Compound  Space group  Functional  Result
TaHTe2  R3m  r²SCAN+rVV10  ab-plane effective electron mass 0.48 mₑ; c-axis electron effective mass 0.46 mₑ
K2MgMo2O8·2H2O  P-1  r²SCAN  effective electron mass at 9° to the [110] direction 2.5 mₑ; effective electron mass at 7° to the [1−10] direction 3.5 mₑ; electron effective mass along a direction 9° from the reciprocal axis c* 13 mₑ
dehydrated dioptase (CuSiO3)  -  r²SCAN  ab-plane effective electron mass 24 mₑ; c-axis electron effective mass 22 mₑ
BaSrMnTe3  Pnma  r²SCAN+rVV10  electron effective mass along b 0.42 mₑ; electron effective mass along [100] 0.74 mₑ; c-axis electron effective mass 0.90 mₑ
Rb3PmF6  P21/c  r²SCAN  electron effective mass along a direction 5° from the reciprocal axis c* 0.53 mₑ; effective mass of electrons at an angle of 5° to the crystallographic a axis 0.55 mₑ; electron effective mass along b 0.56 mₑ
RbNaPbO3  C2/c  r²SCAN  c-axis electron effective mass 0.39 mₑ; electron effective mass along b 0.46 mₑ; electron effective mass perpendicular to the bc plane 0.48 mₑ
TiS3  P21/m  r²SCAN+rVV10  electron effective mass along b 0.42 mₑ; effective mass of electrons at an angle of 10° to the crystallographic a axis 1.5 mₑ; electron effective mass along a direction 10° from the reciprocal axis c* 3.1 mₑ
Cs2PtBrCl5  I4mm  r²SCAN+rVV10  ab-plane effective electron mass 0.93 mₑ; c-axis electron effective mass 0.62 mₑ
PbZnCoF6  P-31c  r²SCAN+U  ab-plane effective electron mass 10 mₑ; c-axis electron effective mass 24 mₑ
ordered Ba1.5Sr0.5SiO4  P-3m1  r²SCAN  ab-plane effective electron mass 0.94 mₑ; c-axis electron effective mass 1.1 mₑ
Ca3TaAs3O  Pnma  r²SCAN  electron effective mass along b 0.63 mₑ; electron effective mass along [100] 0.79 mₑ; c-axis electron effective mass 1.1 mₑ
La2S3  P21/m  r²SCAN+rVV10  electron effective mass along b 0.55 mₑ; electron effective mass along a direction 3° from the reciprocal axis c* 0.93 mₑ; effective mass of electrons at an angle of 3° to the crystallographic a axis 1.8 mₑ
Sr2MgMoN4  Pmmn  r²SCAN  electron effective mass along [100] 0.67 mₑ; electron effective mass along b 0.87 mₑ; c-axis electron effective mass 1.5 mₑ
K3Tb2YO6  C2/m  r²SCAN  electron effective mass along a direction 6° from the reciprocal axis c* 0.68 mₑ; electron mass transverse to that direction 0.69 mₑ
Sr2TeF2  I4/mmm  r²SCAN  ab-plane effective electron mass 0.87 mₑ; c-axis electron effective mass 3.2 mₑ
CuCd2F8  C2/m  r²SCAN  electron effective mass along b 7.3 mₑ; effective mass of electrons at an angle of 5° to the crystallographic a axis 9.7 mₑ; electron effective mass along a direction 5° from the reciprocal axis c* 31 mₑ
C12H12Cu2O4S4  P21/c  r²SCAN+rVV10  effective mass of electrons at an angle of 9° to the crystallographic c axis 2.8 mₑ; electron effective mass along b 4.1 mₑ; electron effective mass at 9° from the normal to the bc plane 12 mₑ
Ba3Al2As4  Pnma  r²SCAN+rVV10  electron effective mass along [100] 0.48 mₑ; electron effective mass along b 2.9 mₑ; c-axis electron effective mass 4.7 mₑ
As2OS2  P-1  r²SCAN+rVV10  effective mass of electrons at an angle of 18° to the crystallographic a axis 0.23 mₑ; effective electron mass along a direction 6° from [010] 2.8 mₑ; electron effective mass along a direction 6° from the reciprocal axis c* 15 mₑ
Cs2CoRhS4  Fddd  r²SCAN+rVV10  electron effective mass along [100] 4.6 mₑ; c-axis electron effective mass 7.6 mₑ; electron effective mass along b 7.8 mₑ
NaLiIrF6  P-31c  r²SCAN  ab-plane effective electron mass 13 mₑ; c-axis electron effective mass 34 mₑ
LiCaCoF6  C2/c  r²SCAN+U  electron effective mass along [100] 41 mₑ
Cs4LaCe3S8  R-3m  r²SCAN+rVV10  ab-plane effective electron mass 0.73 mₑ; c-axis electron effective mass 0.71 mₑ
LiAsSeS  Pm  r²SCAN  electron effective mass along b 0.063 mₑ; effective mass of electrons at an angle of 11° to the crystallographic a axis 0.24 mₑ; electron effective mass along a direction 11° from the reciprocal axis c* 0.87 mₑ
ScNbIr2Bi2  Pmn21  r²SCAN  electron effective mass along [100] 0.27 mₑ; c-axis electron effective mass 0.30 mₑ; electron effective mass along b 0.41 mₑ
BiZrNbO6  P-31c  r²SCAN  ab-plane effective electron mass 1.1 mₑ; c-axis electron effective mass 0.65 mₑ
RbSi3BO8  C2  r²SCAN  electron effective mass along a direction 18° from the reciprocal axis c* 0.49 mₑ; electron mass transverse to that direction 0.52 mₑ
NaLi2AsSe4  I-42m  r²SCAN+rVV10  ab-plane effective electron mass 0.55 mₑ; c-axis electron effective mass 0.46 mₑ
Ba2Sr2La2Cu6O13  Fmm2  r²SCAN  electron effective mass along [100] 0.60 mₑ; electron effective mass along b 0.77 mₑ; c-axis electron effective mass 21 mₑ
CaCrNpO6  C2/c  r²SCAN  electron effective mass along b 4.8 mₑ; electron effective mass at 25° from the normal to the bc plane 7.9 mₑ; effective electron mass at 3° to the [10−1] direction 29 mₑ
ordered RbI0.75Cl0.25  Cmmm  r²SCAN+rVV10  electron effective mass along [100] 0.37 mₑ; electron effective mass along b 0.37 mₑ; c-axis electron effective mass 0.38 mₑ
C5H4BaN2O5  P-1  r²SCAN+rVV10  effective mass of electrons at an angle of 10° to the crystallographic a axis 6.1 mₑ; effective electron mass along a direction 7° from [010] 19 mₑ; electron effective mass along a direction 4° from the reciprocal axis c* 45 mₑ